PBE predicts that a neutral Ta vacancy in Ba2AlTaO6 (Fm-3m) (40-atom cell) has a cell spin magnetic moment of 5 μB and a maximum local spin moment of 0.418 μB.
PBE gives Bi substituting for Mg in Mg4SiGe (P4/mmm) (1 in 16) (remark: doubtful) a cell spin magnetic moment of 0.136 μB and a maximum local spin moment of 0.003 μB.